## Ga2Si2P3Br3, sheet
LDA results
remark: doubtful
ionization energy: 6.0 eV

## monoclinic Mn2Se3 (P21/m)
PBEsol results
volume: 18 Å³/atom

## orthorhombic CdNi2 (Pnma)
PBEsol results
net moment: 0.1 μB/atom

## hexagonal diindium selenide (P63/mmc), pressurized to 4 GPa
SevenNet-l3i5 (machine-learned potential) results
volume: 25 Å³/atom

## triclinic C4H8N3O4As (P1), in the C4H8N3O4P lattice
rVV10 results
computed band gap: 3.3 eV

## Mo2VS4Se2 (P3m1)
optB88-vdW results
density of states within about 0.2 eV of the Fermi level: 0.135 states/eV per atom
spin polarisation near the Fermi level: -5.27 %
largest spin moment on one atom: 0.936 μB

## CuCNS (P63mc)
PBEsol results
hole mass (harmonic mean over directions): 0.717 m_e

## Rb4Te3Se (Pm)
LDA results
remark: doubtful: it includes the strain energy of another functional's geometry
energy of formation: -0.8 eV/atom

## trigonal Zr27O49 (P3m1), (11-20)-plane biaxial strain: -0.8%
HSE12 results
computed band gap: 0.8 eV

## monoclinic SrSi4O9 (C2)
MACE-MPA-0 (machine-learned potential) results
shear modulus (Hill average): 80.66 GPa
Young's modulus (Hill average): 204.3 GPa
Poisson's ratio (Hill average): 0.266
longitudinal speed of sound in a polycrystal: 8.372 km/s
transverse speed of sound in a polycrystal: 4.725 km/s
elastic Debye temperature: 697.5 K

## monoclinic PdAgBr6 (C2/m)
rev-vdW-DF2 results
energy of formation: -0.4 eV/atom

## PdPt6Au2In3 (P3m1)
PBEsol results
volume: 16 Å³/atom

## C3H20Cl2N2O5Pt (P-1), at 2 GPa
r2SCAN+D3(BJ) results
lowest optical phonon at the zone centre (negative if imaginary): -110.8 cm⁻¹

## HgZn4S2Te3 (Cm)
PBEsol results
computed band gap: 0.6 eV

## hexagonal Fe2Mo (P63/mmc), (11-20)-plane biaxial strain: +1.5%
EAM (force field) results
volume: 13 Å³/atom

## hexagonal InNi5 (P-62m)
r2SCAN results
remark: doubtful: it includes the strain energy of another functional's geometry
energy of formation: 0.0 eV/atom